First-principles data

formula & symmetry & system & observed & method & remark & result \\
\hline
KNbS3 & R3m & - & - & PBE & - & lowest zone-center optical phonon frequency (negative if imaginary) 86.23 cm^-1 \\
VWO$_{4}$ & Cmmm & - & - & PET-OMat-S (machine-learned potential) & doubtful: it relaxed to a cell whose proportions differ from the given one's by over 8% & lowest zone-center optical phonon frequency (negative if imaginary) 154.6 cm^-1 \\
Sc3GaGe & Pm-3m & - & - & PBE & - & lowest zone-center optical phonon frequency (negative if imaginary) -57.22 cm^-1 \\
ordered Mg$_{2}$Cd$_{0.5}$Zn$_{0.5}$As$_{2}$ & Pm & - & - & MACE-MPA-0 (machine-learned potential) & - & lowest zone-center optical phonon frequency (negative if imaginary) 44.96 cm^-1 \\
Sn3Ge6Si & R3m & - & - & GFN1-xTB (tight binding) & - & lowest zone-center optical phonon frequency (negative if imaginary) 26.84 cm^-1 \\
baddeleyite (zirconium(IV) oxide) & - & - & refractive index 2.19 (baddeleyite, at 589 nm); ZrO2 (tetragonal, P42/nmc): electronic permittivity 4.9 (orientation average) & PBEsol & - & lowest zone-center optical phonon frequency (negative if imaginary) 106.2 cm^-1; mean clamped-ion dielectric constant 5.309; isotropically averaged refractive index n(λ → ∞) 2.304 \\
ordered Rb$_{0.5}$K$_{0.5}$Au & Fm$\bar{3}$m & at a pressure of 1 GPa & - & optB88-vdW & - & lowest zone-center optical phonon frequency (negative if imaginary) 45.87 cm^-1 \\
wurtzite indium monophosphide & P6$_{3}$mc & sheared by +4.5% between the [11$\bar{2}$0] and [1$\bar{1}$00] axes & - & PET-OMat-S (machine-learned potential) & - & lowest zone-center optical phonon frequency (negative if imaginary) 52.26 cm^-1 \\
AlGa$_{2}$Sb$_{3}$ & P3m1 & biaxial ε$_{∥}$ = -1%, (10$\bar{1}$0) plane & - & PET-MAD-S 1.6 (machine-learned potential) & - & lowest zone-center optical phonon frequency (negative if imaginary) 29.12 cm^-1 \\
trisodium orthovanadate (Na$_{3}$VO$_{4}$) & I$\bar{4}$2m & biaxial ε$_{∥}$ = +1.6%, (001) plane & - & PBEsol & - & lowest zone-center optical phonon frequency (negative if imaginary) 136.6 cm^-1; mean clamped-ion dielectric constant 2.676; isotropically averaged refractive index n(λ → ∞) 1.636; linear birefringence (e-ray index minus o-ray index) -0.007 \\
Al$_{3}$As$_{2}$Sb & I$\bar{4}$m2 & - & - & MACE-MPA-0 (machine-learned potential) & - & lowest zone-center optical phonon frequency (negative if imaginary) 76.78 cm^-1 \\
cadmium monoxide (CdO) & F$\bar{4}$3m & biaxial ε$_{∥}$ = -1.5%, (001) plane & - & PBEsol & - & lowest zone-center optical phonon frequency (negative if imaginary) 331.9 cm^-1 \\